Calculated properties

1. F1 H2 N1 Zn1 (I4mm): a symmetry test for piezoelectricity maximum energy harvesting figure of merit e31,f²/ε 0.0 GPa, hydrostatic charge constant (d_h) 0.0 pC/N, largest shear piezoelectric strain constant 0.0 pC/N, max. thickness-shear k² 0.0 %
2. F1 Li1 (P6₃/mmc): a symmetry test for piezoelectricity maximum energy harvesting figure of merit e31,f²/ε 0.0 GPa, hydrostatic charge constant (d_h) 0.0 pC/N, largest shear piezoelectric strain constant 0.0 pC/N, max. thickness-shear k² 0.0 %
3. K2 Na1 S3 Sb1 Se1 (Pnma): a symmetry test for piezoelectricity maximum energy harvesting figure of merit e31,f²/ε 0.0 GPa, hydrostatic charge constant (d_h) 0.0 pC/N, largest shear piezoelectric strain constant 0.0 pC/N, max. thickness-shear k² 0.0 %